PET-MAD-S 1.6 (machine-learned potential) predicts that a neutral molybdenum-site vacancy (V_Mo) in monoclinic TaNbMoP3 (#8) (36-atom cell, chemical potentials of the pure elements) has a formation energy of 2.0 eV.

HSE06 predicts that monoclinic Pb2SO4F2 (001) (#15) (12.3 Å thick film) has a calculated band gap of 5.3 eV.

HISS gives rhombohedral Ti2RhN (11-20) (#166) (4.4 Å thick film) a calculated band gap of 0.0 eV.

r²SCAN gives orthorhombic Ti2Pt3 (001) (#63) (6.9 Å thick film) a work function of 4.4 eV.

r²SCAN predicts that a neutral selenium-site vacancy (V_Se) (next to 1 Al) in a sheet of InAlSe3 (45-atom supercell) (remark: doubtful) has an ionization energy of 6.3 eV.

LDA gives hexagonal Hf2Ta2AlC3 (#194) a density of states within about 0.4 eV of the Fermi level of 0.248 states/eV per atom.

PBEsol gives rhombohedral Hf3NbN4 (#166) a lowest optical phonon at the zone centre (negative if imaginary) of 96.52 cm⁻¹.

r²SCAN gives a manganese dopant on a tungsten site (Mn_W) in hexagonal tungstic oxide (#191) (16.7% Mn doping) a largest spin moment on one atom of 2.324 μB.